DFT results

Br2 Cl1 Cs2 I1 Pt1 (space group #6) by HSE06 → density ρ 4.215 g cm⁻³, mean NN distance 2.770 Å, lattice constant a 7.885 Å, cell length b 4.982 Å, c-axis lattice parameter 7.891 Å, ∠(a, c) of the conventional cell 95.72 degrees
Co8 Cu1 Ni1 Pd1 (space group #8) by r2SCAN → density ρ 9.385 g cm⁻³, mean NN distance 2.430 Å, lattice constant a 12.84 Å, cell length b 3.586 Å, c-axis lattice parameter 5.546 Å, ∠(a, c) of the conventional cell 104.0 degrees
Mn1 Pd2 Pt2 Zn3 (space group #47) by r2SCAN → density ρ 12.43 g cm⁻³, mean NN distance 2.658 Å, lattice constant a 3.447 Å, cell length b 4.071 Å, c-axis lattice parameter 8.133 Å, average distance d$_{avg}$ from Pd to the 12 nearest atoms 2.737 Å
SnGe2SiSeS7 (space group P1) by HSE06 → density ρ 3.183 g cm⁻³, mean NN distance 2.211 Å, lattice constant a 5.784 Å, cell length b 5.840 Å, c-axis lattice parameter 9.198 Å, average distance d$_{avg}$ from Se to the 2 nearest atoms 2.323 Å
ordered Cs$_{0.75}$Rb$_{0.25}$F$_{2}$ (space group #71) by r2SCAN → density ρ 4.284 g cm⁻³, mean NN distance 2.223 Å, lattice constant a 5.830 Å, cell length b 7.272 Å, c-axis lattice parameter 11.63 Å, average distance d$_{avg}$ from Cs to the 2 nearest atoms 2.625 Å
MgZn3SeSTe2 (space group C2) by HSE06 → density ρ 4.700 g cm⁻³, mean NN distance 2.509 Å, lattice constant a 8.358 Å, cell length b 23.59 Å, c-axis lattice parameter 5.927 Å, ∠(a, c) of the conventional cell 134.8 degrees
Nb5 Ni9 Ti1 (space group #8) by r2SCAN → density ρ 8.677 g cm⁻³, mean NN distance 2.522 Å, lattice constant a 8.484 Å, cell length b 11.02 Å, c-axis lattice parameter 6.007 Å, ∠(a, c) of the conventional cell 134.8 degrees
HfAg4Au4 (space group Cm) by r2SCAN → density ρ 14.43 g cm⁻³, mean NN distance 2.846 Å, lattice constant a 12.58 Å, cell length b 4.054 Å, c-axis lattice parameter 8.874 Å, ∠(a, c) of the conventional cell 134.7 degrees
Cu1 Ga2 In2 O8 Zn1 (space group #6) by r2SCAN → density ρ 6.359 g cm⁻³, mean NN distance 1.973 Å, lattice constant a 5.818 Å, cell length b 3.363 Å, c-axis lattice parameter 8.570 Å, ∠(a, c) of the conventional cell 102.9 degrees
Ge1 N1 Sc4 Sn1 (space group #63) by r2SCAN → density ρ 4.717 g cm⁻³, mean NN distance 2.415 Å, lattice constant a 6.091 Å, cell length b 14.61 Å, c-axis lattice parameter 6.096 Å, average distance d$_{avg}$ from Sn to the 9 nearest atoms 3.029 Å
Rb3KGa4H4 (space group Pm) by r2SCAN → density ρ 3.403 g cm⁻³, lattice constant a 7.652 Å, cell length b 4.792 Å, c-axis lattice parameter 8.236 Å, ∠(a, c) of the conventional cell 110.8 degrees, average distance d$_{avg}$ from K to the 4 nearest atoms 2.852 Å
Au5 Pd3 (space group #65) by r2SCAN → density ρ 16.37 g cm⁻³, mean NN distance 2.829 Å, lattice constant a 7.948 Å, cell length b 8.158 Å, c-axis lattice parameter 4.081 Å, average distance d$_{avg}$ from Au to the 12 nearest atoms 2.862 Å
Cu4CdSn3Bi4 (space group P-43m) by PBEsol → density ρ 9.249 g cm⁻³, mean NN distance 2.822 Å, lattice constant a 6.541 Å, average distance d$_{avg}$ from Sn to the 4 nearest atoms 2.822 Å, average distance d$_{avg}$ from Cd to the 4 nearest atoms 2.863 Å
Sb2H8IBr (space group P4mm) by HSE06+D3 → density ρ 3.807 g cm⁻³, mean NN distance 1.861 Å, lattice constant a 6.429 Å, c-axis lattice parameter 4.837 Å, average distance d$_{avg}$ from Br to the 4 nearest atoms 2.782 Å, average distance d$_{avg}$ from I to the 4 nearest atoms 2.729 Å
A15 Zr3Au (space group Pm-3n) by r2SCAN → density ρ 9.342 g cm⁻³, mean NN distance 2.836 Å, lattice constant a 5.510 Å, average distance d$_{avg}$ from Zr to the 14 nearest atoms 3.202 Å [experimental value: a = 5.482 Å (A15)]
As1 Cd2 P3 Sn2 (space group #42) by r2SCAN → density ρ 5.002 g cm⁻³, mean NN distance 2.556 Å, lattice constant a 8.282 Å, cell length b 8.333 Å, c-axis lattice parameter 12.12 Å, average distance d$_{avg}$ from As to the 4 nearest atoms 2.630 Å